Calculated properties

α-quartz SiO2 (P3221), As on Si's site next to interstitial F; HSE; total magnetic moment in charge state +1 1 μB; total magnetic moment in charge state 0 0 μB
La4Pd10In21 (C2/m), (40-1) surface, ending in In over LaIn; r²SCAN; work function φ 3.6 eV
Zn2CaSb2 (P-3m1, #164), (0001)-oriented surface, Zn-terminated, with Sb beneath, from the bulk band edges; HSE; IP 4.4 eV
zinc-blende indium(III) phosphide, C_{P}-Mg_{In} associate; HSE; binding energy of the complex (C_{P}⁻¹ + Mg_{In}⁻¹ + h⁺ → (C_{P}-Mg_{In})⁻¹, positive if bound) 0.03 eV; binding energy of the complex (C_{P}⁻¹ + Mg_{In}⁻¹ → (C_{P}-Mg_{In})⁻², positive if bound) -0.41 eV
Hg3MgS4 (P-43m, #215), Ce_{Hg}, growth conditions most conducive to defect formation; r2SCAN+rVV10 with HSE06 band edges (remark: further charges may be stable); defect formation energy ΔHD,q (q = +2, EF = EV) -0.06 eV; defect formation energy ΔHD,q (q = +1, EF = EV) 0.21 eV
SrAgTl2Br5 (Cmc2_1, #36); r2SCAN+rVV10; energy above the ground-state hull 27 meV atom⁻¹; cohesive energy per atom 3.23 eV per atom; density ρ 5.80 g/cm^3; heat of formation with spin-orbit effects included -1.274 eV per atom
YKGeS4 (P2_1, #4), (10-4)-oriented surface, terminated by K (out of K2Y2), with S, a half-occupied layer of K2Y2, Ge, 3 S, S, 3 S, Ge, KY2 (out of K2Y2) and Ge beneath; r2SCAN+rVV10; displacement of surface potassium atoms away from the middle of the slab -0.20 angstrom
brownmillerite GaScSr2O5, Eu_{Sr}, growth conditions most conducive to defect formation; r2SCAN with HSE06 band edges; formation energy ΔEf with the Fermi level at the center of the bandgap -0.10 eV